The (101) surface of Cu2P (P4/nmm) (12.2 Å film) was studied in GGA-PBEsol, where its specific surface energy equals 0.76 J/m2. Within HSE, InGaBAs3 (Imm2, No. 44) is found to have a calculated width of the largest electronic gap close to EF of 0.709 eV and a calculated gap between the highest occupied and lowest unoccupied levels of 0.709 eV. Within GGA-PBEsol, the (100) surface of CsCuF3 (I4/mcm) (12.9 Å film) (remark: doubtful) is found to have a density of states within about 0.2 eV of the Fermi energy of 0.219 states/eV per atom. A (101) slab of SrYSe2F (P4/nmm, No. 129) (t_film = 7.8 Å) was studied in EV93, where its E_vac − E_VBM equals 3.80 eV. Within HSE, a neutral Zn-on-Zr antisite (13-fold site) in Zr6FeZn (C2/m) (32-atom cell, from the pure elements) (remark: doubtful: it includes the strain energy of another functional's geometry) is found to have an E_f of -0.57 eV. RuIr3 (P-6m2, No. 187) was studied in HSE, where its density of states within about 0.4 eV of the Fermi energy equals 0.807 states/eV per atom. Within BEEF-vdW, a (100)-oriented film of TiCoPtGa (~10 Å thick, outermost Ga replaced by In) is found to have a density of states within about 0.2 eV of the Fermi energy of 0.701 states/eV per atom. Within r²SCAN, a (110) slab of Ti3GaC (C2/m, No. 12) (t_film = 11.8 Å) is found to have a specific surface energy of 2.53 J/m2. Within GGA-PBEsol, a (11-20) slab of Hf2CBi (P63/mmc, No. 194) (t_film = 5.1 Å) is found to have an E_vac − EF of 4.02 eV. The (11-20) surface of Al3BN2P2 (P3m1) (4.9 Å film) was studied in PET-MAD-S 1.6 (machine-learned potential), where its specific surface energy equals 0.99 J/m2. Within rev-vdW-DF2, HfSbSe4 (C2/m, No. 12) is found to have a density of states within about 0.4 eV of the Fermi energy of 0.349 states/eV per atom. A neutral B vacancy in W3B (Cmcm) (24-atom cell, B-rich) was studied in BEEF-vdW (remark: doubtful: it includes the strain energy of another functional's geometry), where its E_f equals 2.47 eV.